crystal, case, method, remark, "estimated residual outward kinetic energy of SiO after escape, for a recoil energy of 24.4 eV [eV]", "estimated residual outward kinetic energy of SiCl2O after escape, for a recoil energy of 26.05 eV [eV]", "estimated residual outward kinetic energy of SiOCl2 after escape, for a recoil energy of 35.43 eV [eV]"
"reconstructed amorphous SiO2 with OH, plus 4.1 HCl per nm²", "recoil ejection of SiCl2 from the surface, outward momentum normal to the surface imparted to the entire SiCl2 moiety, attached via 2 Si–O bonds with its Si lying 2.29 Å beneath the topmost atom, 1.45 nm² simulation cell, 0 K", r2SCAN molecular dynamics, not checked against measurements; a learned potential made the glass, 0.26, 7.48, 16.38